DFT results

TlNiS [C2/m] / PET-OMat-S (machine-learned potential) / bulk modulus: 19 GPa
SnInTi [Cmcm] / PET-MAD-S 1.6 (machine-learned potential) / lowest optical phonon at the zone centre (negative if imaginary): 54.14 cm⁻¹
Pb5ZnSe6 [C2/m], +3% uniaxial strain along [001], other dimensions held / r2SCAN / calculated smallest direct gap: 1.030 eV
Ga2Pt4ScMg [Amm2], keeping the MgScPt4Si2 lattice / PBEsol / calculated band gap: 0.00 eV
HgCu2GeSe3Te [Ama2] / PET-MAD-S 1.6 (machine-learned potential) / bulk modulus: 56 GPa
VMgF6 [C2/m], C2/m ordering, 100% unlike pairs / HSE06 / net moment: 0.12 μB per atom
Al5SiTe4 [I4/m] / PBEsol / density of states within about 0.2 eV of the Fermi level: 0.277 states/eV per atom
BiNO2F6 [Cmmm] / r²SCAN+D3(BJ) / energy of formation: -1.43 eV per atom
AgNiF4 [Cmmm] / PET-OMat-S (machine-learned potential) (remark: doubtful: it relaxed to a cell whose proportions differ from the given one's by over 8%) / lowest optical phonon at the zone centre (negative if imaginary): -98.52 cm⁻¹
La3O8 [P-62m] / HSE06 / energy of formation: -1.11 eV per atom
Pd6Si [P4/mmm], at p = 2 GPa / PBEsol / volume: 14.6 Å³ per atom
AlPt3 [Pm-3m], (110) plane strained biaxially by +0.8% / r2SCAN / density: 17.10 g/cm³ / mean distance to the nearest neighbour: 2.733 Å / shortest distance from Pt to its first shell of neighbours: 2.733 Å / longest distance from Pt to its first shell of neighbours: 2.773 Å / strain normal to the (110) plane: -0.655 % [lab value: unstrained AlPt3 (phase not stated): density = 17.453 g/cm³ (X-ray)]